First-principles data

r²SCAN gives HfPdAuIn (space group F-43m) a states at the Fermi level of 0.39 per eV per atom.
r²SCAN gives Dy3Ni6Al2 (space group Im-3m) a states at the Fermi level of 0.56 per eV per atom.
r²SCAN gives La8Co2Ag3 (space group C2/m) a states at the Fermi level of 0.93 per eV per atom.
r²SCAN gives Hf3InCN (space group P-3m1) a states at the Fermi level of 0.30 per eV per atom.